Simulation summary

When TaNbW₂ in C2/m (ordering with C2/m symmetry, 67% of pairs unlike) is calculated with PET-OMat-S (machine-learned potential), the atomic volume is 17.1 Å³ per atom.